DFT results

When NiZn4 in P213 (spin-orbit: if heavy) is calculated with phonons alone in r2SCAN, at 300 K, the phonon-limited electrical resistivity at room temperature is 14.32 μΩ-cm and the electron mean free path λ at room temperature (r2SCAN, with any SOC correction) is 13.0 nm.
We ran phonons alone in r2SCAN, at 300 K on Sc3PdCu8 in R-3m (spin-orbit: if heavy) and found that its phonon-limited electrical resistivity at room temperature is 28.84 μΩ-cm and its electron mean free path λ at room temperature (r2SCAN, with any SOC correction) is 4.6 nm.
When Zr3InN in Cmcm (spin-orbit: if heavy) is calculated with phonons alone in r2SCAN, at 300 K, the phonon-limited electrical resistivity at room temperature is 33.31 μΩ-cm and the electron mean free path λ at room temperature (r2SCAN, with any SOC correction) is 5.5 nm.
We ran the Boltzmann equation for a metal (on r2SCAN's electron-phonon coupling, with PBEsol's spin-orbit correction) on cubic ScHfTi$_{6}$N$_{8}$ in Fm$\bar{3}$m, #225 (spin-orbit: if heavy) and found that its phonon-limited electrical resistivity at room temperature is 22.81 μΩ-cm, its ρ$_{ph}$(300 K) along the best-conducting direction (r2SCAN, SOC-corrected where applicable) is 22.81 μΩ-cm, its resistivity along the most resistive direction divided by that along the least resistive (r²SCAN, any spin-orbit correction included) is 1.00, its electron mean free path λ at room temperature (r2SCAN, with any SOC correction) is 3.3 nm, its electron Drude lifetime τ$_{D}$ at room temperature from r2SCAN, with spin–orbit correction if any is 4.7 fs and its electrical resistivity of a square nanowire 8 nm wide at room temperature (r2SCAN, with any SOC correction) is 28.3 μΩ-cm.